crystal & space group & functional & result \\
\hline
monoclinic La$_{2}$RuCu & P2$_{1}$/m & DFT-r2SCAN & volume per atom 24 Å3/atom \\
rhombohedral magnesium telluride & R-3m & r²SCAN+rVV10 & m$_{e}$* in the ab plane 0.32 m0; electron mass parallel to the c-axis 10 m0 \\
rhombohedral Li$_{2}$CrTc$_{3}$O$_{8}$ & R3m & r²SCAN+U & average QTAIM charge of Li 0.90 e; average QTAIM charge of Cr 1.85 e; average QTAIM charge of Tc 1.80 e; average QTAIM charge of O -1.13 e \\
TiPd14Cu & P4/mmm & DFT-r2SCAN & E$_{f}$ -0.2 eV/atom \\